DFT results

| formula | symmetry | case | functional | remark | result |
|---|---|---|---|---|---|
| Al3Cu4W | P4/mmm | (110) face, 5.8 Å film | DFT (r2SCAN) | - | vacuum work function 4.5 eV |
| AgPt6Hf | P4/mmm | neutral Ag_Pt center (next to 2 Ag, 2 Hf and 8 Pt), 32-atom cell, from the pure elements | DFT (LDA) | doubtful: it includes the strain energy of another functional's geometry | defect formation enthalpy ΔHf 0.5 eV |
| Cu4Ni3Co | P4mm | - | DFT (PBEsol) | - | electronic density of states near the Fermi level (within about 0.4 eV) 0.880 states/eV per atom; spin polarization ratio near the Fermi energy -54.62 %; max. atomic spin moment ms 1.657 μ_B |
| Ga3PdLa3Ge2 | P-62m | (10-10) face, 6.3 Å film | MACE-MPA-0 (machine-learned potential) | - | specific surface energy 0.8 J/m^2 |
| Ga2IrTi5 | I4/mmm | - | MACE-MPA-0 (machine-learned potential) | - | Hill-averaged shear modulus GH 42.67 GPa; Hill Young's modulus EH 115.4 GPa; elastic modulus C11 202.1 GPa; elastic modulus C12 92.79 GPa; elastic modulus C13 109.7 GPa; elastic modulus C33 147.9 GPa |
| SnZrS4 | P21/m | 2D sheet, 1 layer | r2SCAN+D3(BJ) | - | conduction band minimum below the vacuum level 5.3 eV |
| Co3Fe2 | P3m1 | Al_Fe center (site 1 of 4), 6.25% Al | MS-PBEl | - | electronic density of states near the Fermi level (within about 0.4 eV) 0.955 states/eV per atom; spin polarization ratio near the Fermi energy -37.47 %; max. atomic spin moment ms 2.447 μ_B |
| SnNi2La2 | P4/mbm | (100) face, 11.2 Å film | DFT (r2SCAN) | - | specific surface energy 1.1 J/m^2 |
| YSc2In3N6 | Cm | neutral Sc vacancy (site 1 of 2), 24-atom cell | TPSS | - | M_tot per cell 2.979 μ_B; max. atomic spin moment ms 0.336 μ_B |
| Sn2InNi8 | Immm | neutral Va_Ni center (11-fold site), 33-atom cell | hybrid DFT (HSE06) | - | electronic density of states near the Fermi level (within about 0.4 eV) 0.511 states/eV per atom |
| IrSbP | P21/c | (001) face, 8.6 Å film | WC | doubtful: it includes the strain energy of another functional's geometry | specific surface energy 1.5 J/m^2 |
| AuCs2Br7 | I4/mmm | (100) face, 4.0 Å film | BLYP | - | ionization potential 5.0 eV |
| V4ZnC2S | P-6m2 | (11-20) surface, 6.0 Å film | DFT (PBEsol) | - | vacuum work function 4.1 eV |
| MgMoN2 | P63/mmc | - | hybrid DFT (HSE06) | - | calculated largest spacing between adjacent energy levels near the Fermi level 1.249 eV; calculated electronic gap between occupied and empty levels 1.249 eV |
| NiRuHfSi2 | I-4m2 | (100) face, 7.6 Å film | DFT (LDA) | - | electronic density of states near the Fermi level (within about 0.2 eV) 0.714 states/eV per atom |
| BiLaO4 | C2/c | (001) face, 6.2 Å film | DFT (LDA) | - | conduction band minimum below the vacuum level 5.0 eV |
| Mg3Y3Zn2Al | P-62m | - | DFT (r2SCAN) | - | heat of formation -0.3 eV atom⁻¹ |
| La2SnI2 | P-3m1 | sheet, 1 layer | HSE06+D3 | - | conduction band minimum below the vacuum level 4.1 eV |
| AlRu3Sc2 | Cmmm | (100) face, 4.3 Å film | rev-vdW-DF2 | doubtful: it includes the strain energy of another functional's geometry | specific surface energy 2.2 J/m^2 |
| Al4Cu2Co | C2/m | (100) face, 12.5 Å film | BEEF-vdW | - | vacuum work function 4.3 eV |
| Al2ZnSc3 | P4/mmm | - | SevenNet-l3i5 (machine-learned potential) | doubtful: it relaxed to a cell whose proportions differ from the given one's by over 8% | Hill-averaged shear modulus GH 26.07 GPa; Hill Young's modulus EH 70.51 GPa; elastic modulus C11 107.7 GPa; elastic modulus C12 55.23 GPa; elastic modulus C13 75.18 GPa; elastic modulus C33 89.55 GPa |
| Ca2Ni | Cmcm | (001) surface, 4.0 Å film | MACE-MPA-0 (machine-learned potential) | - | specific surface energy 0.6 J/m^2 |
| Al5NAs4 | Cm | (010) face, 5.8 Å film | vdW-DF3-opt2 | - | calculated Eg^dir 0.604 eV |
| ZnSn2MgO4 | Pm | N_O center (site 1 of 4), 1 in 16 | HSE06+D3(BJ) | - | calculated largest spacing between adjacent energy levels near the Fermi level 1.638 eV; calculated electronic gap between occupied and empty levels 0.449 eV; M_tot per cell 1 μ_B; max. atomic spin moment ms 0.331 μ_B |
| NiLaBN | P4/nmm | - | MACE-MPA-0 (machine-learned potential) | - | heat of formation -1.0 eV atom⁻¹ |
| Ga5P2AsSb2 | C2 | Ge_P center (site 1 of 2), 1 in 6 | PBEsol+D3(BJ) | - | calculated electronic gap between occupied and empty levels 0.000 eV |
| Sc5YP6 | C2/m | - | PET-MAD-S 1.6 (machine-learned potential) | - | bulk elastic modulus 94 GPa |
| SrRuIrSi2 | I-4m2 | Ag substituting for Ru, 1 in 5 | DFT (LDA) | - | electronic density of states near the Fermi level (within about 0.4 eV) 0.380 states/eV per atom |
| Ti2TaC2Si | P-3m1 | neutral C_i center, 48-atom cell | DFT (r2SCAN) | - | electronic density of states near the Fermi level (within about 0.4 eV) 0.266 states/eV per atom |
| CdHg4SSe4 | I-4m2 | - | hybrid DFT (HSE06) | - | calculated Eg^dir 0.207 eV |
| RuHf2 | P4/mmm | (110) face, 9.1 Å film | vdW-DF-cx | doubtful: it includes the strain energy of another functional's geometry | specific surface energy 2.2 J/m^2 |
| GaBAsSb | Pmm2 | neutral Sb_Ga center, 32-atom cell | GAM | - | electronic density of states near the Fermi level (within about 0.4 eV) 0.177 states/eV per atom |